First-principles data

trigonal SnTi₂S₆ (tin titanium sulfide) [#164], Bi atom occupying a S lattice site (site 1 of 3), dopant: Bi, 16.7%; PBE+D3(BJ); lattice constant a: 3.489 Å; cell length c: 17.93 Å; average nearest-neighbor distance at the 3-coordinate dopant site: 3.041 Å; ΔV_atom/V_atom: 6.329 %
rock-salt ScP [Fm-3m], Hf substituting for Sc, 1 in 16; DFT-r2SCAN; lattice constant a: 5.314 Å; average nearest-neighbor distance at the 6-coordinate dopant site: 2.631 Å; ΔV_atom/V_atom: -0.653 %
rhombohedral GaAlO₃ (gallium aluminum oxide) [#155], Zr atom occupying an Al lattice site, site fraction 1/8; DFT-PBE; lattice constant a: 5.020 Å; cell length c: 13.54 Å; average nearest-neighbor distance at the 6-coordinate dopant site: 2.104 Å; ΔV_atom/V_atom: 4.594 %
In3GaSe4 [P3m1]; PBE+D3(BJ); lattice constant a: 3.953 Å; cell length c: 16.66 Å
monoclinic MoSeTe [#6]; PBE+D3(BJ); lattice constant a: 5.847 Å; cell parameter along the b axis: 3.382 Å; cell length c: 6.936 Å; ρ: 7.561 g/cm^3; average nearest-neighbor distance: 2.589 Å; conventional-cell β: 104.4 degrees
hexagonal ordered Ta₀.₅Nb₀.₅SeTe [#187]; PBE+D3(BJ); lattice constant a: 3.510 Å; cell length c: 13.09 Å
In, (111) film, about 10 Å thick; DFT-PBE; lattice constant a: 5.395 Å; average nearest-neighbor distance: 3.153 Å; thickness between the outermost atoms: 7.749 Å
monoclinic intermetallic Fe₂Co₃ [#12]; DFT-PBEsol; lattice constant a: 7.827 Å; cell parameter along the b axis: 3.487 Å; cell length c: 5.532 Å; ρ: 8.933 g/cm^3; average nearest-neighbor distance: 2.450 Å; conventional-cell β: 134.7 degrees
trigonal ordered MoVSe₀.₅Te₃.₅ [#156], Fe atom occupying a Mo lattice site (site 1 of 2), dopant: Fe, 16.7%; r²SCAN+rVV10; lattice constant a: 3.550 Å; cell length c: 27.62 Å; average nearest-neighbor distance at the 6-coordinate dopant site: 2.642 Å; ΔV_atom/V_atom: -0.176 %
orthorhombic TiPtSi₂ (titanium platinum silicide) [#31], Ta atom occupying a Ti lattice site, dopant: Ta, 25%; DFT-PBE; lattice constant a: 3.557 Å; cell parameter along the b axis: 5.549 Å; cell length c: 6.350 Å; average nearest-neighbor distance at the 10-coordinate dopant site: 2.742 Å; ΔV_atom/V_atom: 0.911 %
Ba3SrNb2O9 [P-3m1]; DFT-PBEsol; lattice constant a: 5.928 Å; cell length c: 7.648 Å
Ta6GaPb [Pm-3]; DFT-PBE; lattice constant a: 5.291 Å